First-principles data

[r²SCAN+rVV10 on r²SCAN geometries] Cu [Fm-3m, #225], cleavage along a (111) plane doped with Ga at Cu sites, Ga areal density 4.52 nm⁻², i.e. 1 per 4 in-plane primitive cells, uncharged cell, interlayer spacing 2.06 Å at the cut (remark: not checked against measurements): W_sep(with Ga) − W_sep(pure) per Ga atom for rigid cleavage = -0.53 eV, maximum traction under rigid separation (estimated at the r2SCAN peak-traction opening) = 21.9 GPa, relative change in maximum cleavage stress with respect to the pristine crystal, estimated at the separation where the r²SCAN traction peaks = -8.8 %
[RPBE on rescaled PBEsol geometries] Co [P6_3/mmc, #194], cleavage along a (0001) plane doped with Ga at Co sites, Ga areal density 4.78 nm⁻², i.e. 1 per 4 in-plane primitive cells, uncharged cell, interlayer spacing 1.98 Å at the cut (remark: not checked against measurements): W_sep(with Ga) − W_sep(pure) per Ga atom for rigid cleavage = -0.81 eV, ideal cleavage strength (rigid separation, estimated at the opening where the PBEsol stress peaks) = 25.3 GPa, relative change in peak traction with respect to the pure crystal, estimated at the PBEsol peak opening = -12.5 %
[r²SCAN+rVV10 on r²SCAN geometries] AlN [P6_3mc, #186], cleavage along a (10-10) plane doped with Ga at Al sites, wurtzite-type, 1 Ga per 4 planar primitive cells (1.62 at./nm²), electrically neutral cell, fracture through the 1.79 Å gap between atomic planes, Al and N in the outermost layer of each face (remark: not checked against measurements): W_sep(with Ga) − W_sep(pure) per Ga atom for rigid cleavage = -0.43 eV, maximum traction under rigid separation (estimated at the r2SCAN peak-traction opening) = 44.9 GPa, relative change in maximum cleavage stress with respect to the pristine crystal, estimated at the separation where the r²SCAN traction peaks = -0.9 %